| crystal | system | theory | remark | molecular adsorption energy (negative if bound) [eV] |
|---|---|---|---|---|
| bare W(110) | pentakis(dimethylamido)tantalum adsorbed on a full inhibitor layer of acetic acid (bound by AcOH → C2H3O2* + ½ H2; 7.4 per nm²), 1.48 nm² cell | rev-vdW-DF2//r²SCAN+rVV10 | not checked against measurements | -0.54 |
| amorphous Si₃N₄ with 4.3×10¹⁴ cm⁻² NH₂ and 4.3×10¹⁴ cm⁻² NH | GeH4 adsorbed, 1.16 nm² supercell | HSE06-D3(BJ)//r²SCAN+rVV10 | not checked against measurements; one patch of a glass that a learned potential made; the slab has a lower form | -0.45 |
| bare Cu(111) | HfCl4 adsorbed on a full inhibitor layer of butyl(dimethylamino)dimethylsilane (bound by SiMe2(nBu)(NMe2) → SiC8H20N* + ½ H2; 1.3 per nm²), 1.48 nm² cell | rev-vdW-DF2//r²SCAN+rVV10 | not checked against measurements; it binds more strongly between the inhibitors | -0.50 |
| bare (0001) face of ruthenium | dichlorobis(cyclopentadienyl)hafnium adsorbed on a full inhibitor layer of aniline (bound by aniline → C6H6N* + ½ H2; 1.9 per nm²), less one molecule per cell,, 1.57 nm² supercell | optB88-vdW//r²SCAN+rVV10 | not checked against measurements | -1.39 |
| amorphous SiO₂ with 4.1 OH per 100 Å² of surface | isopropoxodimethylaluminium adsorbed on a full inhibitor layer of (dimethylamino)trimethylsilane (bound by SiMe3(NMe2) + H* → SiC3H9* + C2H7N; 2.8 per nm²), less one molecule per cell,, 1.45 nm² supercell | r²SCAN+rVV10 | not checked against measurements; one patch of a glass that a learned potential made; the slab has a lower form | -1.11 |
| amorphous Al2O3 with 7.2 OH per nm² | bis(tert-butylimido)bis(dimethylamido)molybdenum adsorbed on a full inhibitor layer of (dimethylamino)trimethylsilane (bound by SiMe3(NMe2) + H* → SiC3H9* + C2H7N; 2.7 per nm²), 1.11 nm² cell | HSE06-D3(BJ)//r²SCAN+rVV10 | not checked against measurements; crowded by its periodic images; one patch of a glass that a learned potential made; the slab has a lower form | -1.00 |
| Mo(110)-(2×1)-O (0.5 ML, threefold hollow sites) | (dimethylamino)trimethylsilane adsorbed, 1.12 nm² supercell | optB88-vdW//r²SCAN+rVV10 | not checked against measurements | -0.90 |
| amorphous Ta2O5 with 4.7 OH per nm² | MoO2Cl2 adsorbed on a full inhibitor layer of butanethiol (bound by BuSH + OH* → C4H9S* + H2O; 3.1 per nm²), less one molecule per cell,, 1.27 nm² cell | rev-vdW-DF2//r²SCAN+rVV10 | not checked against measurements; one patch of a glass that a learned potential made; the slab has a lower form | -0.72 |
| amorphous HfO₂ with 6.7 OH per 100 Å² of surface | (cyclopentadienyl)tris(dimethylamido)hafnium adsorbed on a full inhibitor layer of methanethiol (bound by MeSH + OH* → CH3S* + H2O; 3.3 per nm²), 1.19 nm² supercell | r²SCAN+rVV10 | not checked against measurements; one patch of a glass that a learned potential made | -1.02 |
| hydroxylated rutile SnO2(110), with 4.7 terminal OH and 4.7 bridging OH per nm² | butanethiol adsorbed, 1.29 nm² supercell | r²SCAN+rVV10 | not checked against measurements; sensitive to the slab's thickness | -0.67 |
| clean (100) surface of TiN | tricarbonyl(trimethylenemethane)ruthenium adsorbed on a full inhibitor layer of bis(dimethylamino)dimethylsilane (bound by SiMe2(NMe2)2 → SiC4H12N* + C2H6N*; 1.1 per nm²), less one molecule per cell,, 1.78 nm² supercell | r²SCAN+rVV10 | not checked against measurements; its electronic state is in doubt; the adsorbed precursor has a lower state, perhaps behind a barrier | -0.95 |
| bare Pt(111) | MoCl5 adsorbed on a full inhibitor layer of (dimethylamino)trimethylsilane (bound by SiMe3(NMe2) → SiC5H14N* + ½ H2; 1.8 per nm²), less one molecule per cell,, 1.67 nm² cell | rev-vdW-DF2//r²SCAN+rVV10 | not checked against measurements; its electronic state is in doubt | -3.01 |